- NiNdSb (F-43m, cubic), (310)-oriented surface, spin-unpolarized: r²SCAN surface formation energy 1.24 J m⁻²
- Cd16Be7RhO24 (P1), (010) surface: r²SCAN surface formation energy 1.00 J m⁻²
- ZnCu₂SiTe₂S₂ (Fmm2, orthorhombic), (111)-oriented surface: r²SCAN surface formation energy 0.32 J m⁻²
- LiSCN (Pnma, orthorhombic), (011)-oriented surface: r²SCAN surface formation energy 0.09 J m⁻²
- Ti4Ta2Nb5 (P-1), (012) surface: r²SCAN surface formation energy 2.18 J m⁻²
- CdAg₂S₂ (P2₁/c, monoclinic), (010)-oriented surface: r2SCAN+rVV10 surface formation energy 0.41 J m⁻²
- Y2Co15Ga2 (R-3m), (10-10) surface: r²SCAN surface formation energy 2.02 J m⁻²
- HfZrRu2 (Fm-3m), (331) surface: r²SCAN surface formation energy 2.58 J m⁻²